Computed values

Co₇Pt [Fm3̄m, No. 225] was studied in PBEsol+SOC (remark: doubtful: it includes the strain energy of another functional's geometry), where its alloy formation energy referenced to the Fm3̄m phases of cobalt and platinum equals -5.945 meV per atom.
Within DFT (r2SCAN), L10 CoPt [P4/mmm] (remark: doubtful) is found to have an alloy formation energy referenced to the Fm3̄m phases of cobalt and platinum of -142.1 meV per atom.
CoPt₇ [Fm3̄m, No. 225] was studied in PBEsol+SOC (remark: doubtful: it includes the strain energy of another functional's geometry), where its alloy formation energy referenced to the Fm3̄m phases of cobalt and platinum equals -10.35 meV per atom.